compound, case, method, remark, initial-state In 1s binding-energy shift (relative to its element's mean in the defect-free film) [eV], initial-state In 1s binding-energy shift (relative to the same atom without the defect) [eV]
non-crystalline InGaZnO4 formed by cooling at 3 kelvin per picosecond, "In atom (bonded to 5 O; to 6 O without the defect; 2.48 Å from the defect) at an O vacancy holding two H (charge 0; as two H on metals; the missing O was bonded to 2 In and 1 Ga; nearest metals Ga at 1.9 Å, In at 2.0 Å, In at 2.5 Å, Zn at 3.1 Å and Ga at 3.4 Å)", DFT (r2SCAN), not checked against measurements; a learned potential made the glass; with the core hole its sign may differ, 0.26, 0.27